the monocation [Fe(C6H5O2)(H2O)4]⁺ in water solution (octahedral, quintet, ligand bound by 1 phenolic O and 1 phenolic OH, protonated at coordinated phenolic O; ligand, in any protonation state: catecholate) was studied in ωB97M-V/SMD//B3LYP-D4 with no outer waters, where its intrinsic atomic orbital charge on Fe equals 1.41 e, its intrinsic atomic orbital charge on the catecholate ligand equals -0.75 e, its mean intrinsic atomic orbital charge per water ligand equals 0.08 e, its intrinsic atomic orbital charge on the most positive H equals 0.435 e and its spin population on Fe equals 3.77.